InSn (P4/mmm), at 4 GPa
functional: DFT-r2SCAN
volume: 25.0 A^3/atom

Al$_3$Ga$_2$InAs$_4$Sb$_2$ (Cm), ε_[100] = +3%, uniaxial
functional: DFT-PBEsol
E$_{strained}$ − E$_{unstrained}$: 6.032 meV/atom
longitudinal stress in uniaxial tension (+) or compression (−): 2.521 GPa

In$_2$SrBa$_2$ (P-3m1)
functional: DFT-HSE06
bulk modulus K: 17 GPa

ZnCu$_2$I$_4$ (P-42m)
functional: AM05
volume: 31.7 A^3/atom

PtAl3 (Pm-3m)
functional: DFT-HSE06
remark: doubtful: it includes the strain energy of another functional's geometry
E$_f$: -0.53 eV/atom

Nb10CoIr (C2/m)
functional: DFT-HSE06
volume: 16.8 A^3/atom

TiZrTe$_4$ (C2/m), ε_[100] = +2.4%, uniaxial
functional: r2SCAN+D3(BJ)
frequency of the lowest Γ-point optical mode (negative values denote imaginary frequencies): 55.72 cm⁻¹

BiScO$_4$ (P2/c)
functional: DFT-r2SCAN
remark: doubtful
direction-averaged hole mass m$_h$ (harmonic mean): 2.277 m0